Calculations on tetragonal InNi2Zr2 [P4/mbm, no. 127] with r2SCAN yield a density of 8.04 g/cm³, an energy above competing phases of -65 meV/atom, a cohesive energy of 5.16 eV/atom and a states at Fermi level of 0.56 per eV per atom. Calculations on tetragonal BeNiScN [P4/nmm, no. 129] with PBE yield a density of 4.77 g/cm³, an energy above competing phases of 210 meV/atom, a cohesive energy of 5.45 eV/atom and a states at Fermi level of 0.33 per eV per atom. Calculations on hollandite Cr4KO8 with PBEsol yield a density of 4.54 g/cm³ and a states at Fermi level of 0.28 per eV per atom. With r2SCAN, we obtain for BaTiTe3 [Cmc21] a density of 5.79 g/cm³, an energy above competing phases of 67 meV/atom, a cohesive energy of 3.98 eV/atom and a states at Fermi level of 0.17 per eV per atom. With r2SCAN+U, we obtain for BeCoTe2O6 [P21] a density of 5.17 g/cm³ and an energy above competing phases of 79 meV/atom. With PBE, we obtain for orthorhombic Mn2B [Fddd, no. 70] a density of 7.54 g/cm³, an energy above competing phases of -47 meV/atom, a cohesive energy of 5.09 eV/atom and a states at Fermi level of 0.61 per eV per atom. Measurements on it find a density of 7.19 g/cm³ (orthorhombic, FeCrB type, single crystal, X-ray diffraction). Calculations on monoclinic AuCs2F5 [C2/m, no. 12] with r2SCAN yield a density of 5.43 g/cm³, an energy above competing phases of 46 meV/atom and a cohesive energy of 3.29 eV/atom. Calculations on YOs3B2 [Imma] with r2SCAN yield a density of 14.15 g/cm³, an energy above competing phases of 81 meV/atom, a cohesive energy of 7.18 eV/atom and a states at Fermi level of 0.49 per eV per atom.